- CoNi4Ag3 (space group Cmmm): r²SCAN DOS within ~0.2 eV of E_F 0.854 states/eV per atom, spin polarization near E_F -69.56 %, maximum spin magnetic moment on a single atom 2.183 μ_B